Compound  Case  Method  ∠(C–Cr–O)_max [deg]
gaseous Cr(CO)4(OH2)⁻  doublet, anion of: aquatetracarbonylchromium  ωB97X-D3(BJ)  176